We ran r2SCAN+rVV10 on TaTi₂VO₈ [Cm, monoclinic] (remark: doubtful: it includes the strain energy of another functional's geometry) and found that its ΔEf is -3.2 eV per atom. When TiTaNb₄N₆ [P3m1, trigonal] is calculated with DFT-PBE, the ΔEf is -1.1 eV per atom. We ran DFT-PBEsol on B₄PAsSb₂ [Cm, monoclinic] and found that its ΔEf is 0.1 eV per atom. When K₂CdF₂Cl₂ [P4/mmm, tetragonal] is calculated with PBEsol+D3 (remark: doubtful: it includes the strain energy of another functional's geometry), the ΔEf is -2.1 eV per atom. When Li3NbS4 [P-43m] is calculated with BLYP, the ΔEf is -1.4 eV per atom. We ran DFT-r2SCAN on MgCd2HgS4 [P1] (P1 order with 67% unlike pairs) (remark: doubtful: it includes the strain energy of another functional's geometry) and found that its ΔEf is -0.9 eV per atom. We ran rVV10 on lead(II) selenide [P6₃/mmc, hexagonal] and found that its ΔEf is -0.4 eV per atom. In the lab, PbSe (Fm-3m) shows a formation enthalpy of -102.9 kJ/mol, or -0.5332 eV/atom (298 K). When B2 TiPd [Pm-3m] is calculated with MACE-MPA-0 (machine-learned potential), the ΔEf is -0.5 eV per atom. We ran WC on Al₃Sn [Pm3̄n, cubic] and found that its ΔEf is 0.2 eV per atom. We ran SevenNet-l3i5 (machine-learned potential) on Al₂BiAs [P4̄m2, tetragonal] and found that its ΔEf is -0.1 eV per atom. We ran DFT-PBE on BaFe₂ZrO₆ [R3, rhombohedral] and found that its ΔEf is -2.2 eV per atom. We ran DFT-PBE on RuNi₂Cu [P6̄m2, hexagonal] and found that its ΔEf is 0.1 eV per atom.